First-principles data

With DFT-PBEsol, we obtain for SrHf7C8 [Fmmm] (close pair) (remark: doubtful) a pair interaction energy E_int (negative values indicate attraction) of -0.419 eV.

Calculations on BiMg₇Te₈ [No. 115] (distant dopant pair) with WC (remark: doubtful: it includes the strain energy of another functional's geometry) yield a pair interaction energy E_int (negative values indicate attraction) of -0.352 eV.

With r2SCAN+SOC, we obtain for CoAl₁₃Nb₁₂ [No. 8] (near pair) (remark: doubtful: it includes the strain energy of another functional's geometry) a pair interaction energy E_int (negative values indicate attraction) of 1.000 eV.

Calculations on Tl₂W₉Si₁₆ [No. 1] (near pair) with DFT-r2SCAN (remark: doubtful) yield a pair interaction energy E_int (negative values indicate attraction) of -0.433 eV.

With SG4, we obtain for Hf2Zr5MoC4N4 [Cm] (far pair) (remark: doubtful: it includes the strain energy of another functional's geometry) a pair interaction energy E_int (negative values indicate attraction) of 0.510 eV.

With DFT-r2SCAN, we obtain for Sr4Pt2Cu6PbAs7 [Cm] (far pair) (remark: doubtful: the cells may differ in a second way, such as a distortion that only some of them made, so their differences needn't come from the stated change) a pair interaction energy E_int (negative values indicate attraction) of -0.210 eV.

Calculations on Na2H6N4C4O5F [Cm] (middle pair) with DFT-r2SCAN (remark: doubtful: it includes the strain energy of another functional's geometry) yield a pair interaction energy E_int (negative values indicate attraction) of -0.588 eV.

With MS0, we obtain for Mo₃TaSe₇Cl [No. 8] (distant dopant pair) (remark: doubtful: it includes the strain energy of another functional's geometry) a pair interaction energy E_int (negative values indicate attraction) of -1.185 eV.

Calculations on WSi₅C₅N [No. 1] (dopant pair: middle) with SevenNet-l3i5 (machine-learned potential) yield a pair interaction energy E_int (negative values indicate attraction) of 0.113 eV.

With TM, we obtain for Rh₁₁CdTa₄ [No. 40] (distant dopant pair) (remark: doubtful: it includes the strain energy of another functional's geometry) a pair interaction energy E_int (negative values indicate attraction) of 0.056 eV.

With r2SCAN+SOC, we obtain for Sr8Cu7Pd [P-6m2] (far pair) (remark: doubtful: it includes the strain energy of another functional's geometry) a pair interaction energy E_int (negative values indicate attraction) of 0.089 eV.

With DFT-HSE06, we obtain for Pd₈ON₁₅ [No. 1] (distant dopant pair) (remark: doubtful: it includes the strain energy of another functional's geometry) a pair interaction energy E_int (negative values indicate attraction) of -0.266 eV.

Calculations on Ta₂In₂CO₇ [No. 1] (dopant pair: middle) with r2SCAN+D3(BJ) (remark: doubtful: it includes the strain energy of another functional's geometry) yield a pair interaction energy E_int (negative values indicate attraction) of -0.098 eV.

With PBEsol+D3(BJ), we obtain for Ba₄Te₂PS₇ [No. 1] (distant dopant pair) (remark: doubtful: it includes the strain energy of another functional's geometry) a pair interaction energy E_int (negative values indicate attraction) of -2.452 eV.

With DFT-r2SCAN, we obtain for Hf2Zr6AsP7 [Fmm2] (close pair) (remark: doubtful: the reference from which the result counts may be unsound) a pair interaction energy E_int (negative values indicate attraction) of -0.021 eV.

With DFT (LDA), we obtain for Ga₉In₁₅Te₁₂As₂Se₁₀ [No. 8] (distant dopant pair) (remark: doubtful: it includes the strain energy of another functional's geometry) a pair interaction energy E_int (negative values indicate attraction) of -0.157 eV.

With GAM, we obtain for Pb₇GaS₄Te₄ [No. 1] (distant dopant pair) (remark: doubtful: it includes the strain energy of another functional's geometry) a pair interaction energy E_int (negative values indicate attraction) of -0.111 eV.

With DFT (LDA), we obtain for Sn₂Sr₄PO₇ [No. 35] (distant dopant pair) (remark: doubtful: it includes the strain energy of another functional's geometry) a pair interaction energy E_int (negative values indicate attraction) of -0.998 eV.

Calculations on Nb9Ni2Pt16 [C2/m] (far pair) with DFT-HSE06 (remark: doubtful: it includes the strain energy of another functional's geometry) yield a pair interaction energy E_int (negative values indicate attraction) of 0.005 eV.

Calculations on Ag4Te11SI4 [P1] (close pair) with AM05 (remark: doubtful: it includes the strain energy of another functional's geometry) yield a pair interaction energy E_int (negative values indicate attraction) of -0.166 eV.

Calculations on TaTi9Rh6 [Cm] (far pair) with DFT-HSE06 (remark: doubtful: it includes the strain energy of another functional's geometry) yield a pair interaction energy E_int (negative values indicate attraction) of -0.778 eV.

Calculations on Pb₂Co₂₅ [No. 166] (distant dopant pair) with EAM (force field) yield a pair interaction energy E_int (negative values indicate attraction) of -0.678 eV.

With PET-OMat-S (machine-learned potential), we obtain for Co₇MnIr₄W₄ [No. 8] (distant dopant pair) a pair interaction energy E_int (negative values indicate attraction) of 0.005 eV.

With r2SCAN+D3(BJ)-ATM+SOC, we obtain for Hg₂Cd₄Mg₂AsTe₇ [No. 1] (dopant pair: middle) (remark: doubtful: it includes the strain energy of another functional's geometry) a pair interaction energy E_int (negative values indicate attraction) of 0.052 eV.